Boltzmann equation in r²SCAN run on cadmium orthovanadate (No. 14), temperature: 300 finished: average frequency-normalised phonon broadening at room temperature at the r2SCAN level = 7.6 %, relative coherence contribution to the lattice thermal conductivity at room temperature (r2SCAN) = 59 %
Boltzmann equation in r²SCAN run on Na2LaAg(BO3)2 (P21/c) finished: average frequency-normalised phonon broadening at room temperature at the r2SCAN level = 12.5 %
Boltzmann equation in r²SCAN run on yttrium tungstate (No. 167), temperature: 300 finished: average frequency-normalised phonon broadening at room temperature at the r2SCAN level = 35.2 %
Boltzmann equation in r²SCAN run on Cu₂FeInSe₄ (No. 115), temperature: 300 finished: average frequency-normalised phonon broadening at room temperature at the r2SCAN level = 2.6 %, off-diagonal fraction κOD/κL at room temperature (BTE, r2SCAN) = 1.45 %
Boltzmann equation in r²SCAN run on Pt2TiO6 (C2/m), temperature: 300 finished: average frequency-normalised phonon broadening at room temperature at the r2SCAN level = 3.1 %, off-diagonal fraction κOD/κL at room temperature (BTE, r2SCAN) = 2.43 %
Boltzmann equation in r²SCAN run on magnesium antimonide (No. 10), temperature: 300 finished: average frequency-normalised phonon broadening at room temperature at the r2SCAN level = 8.3 %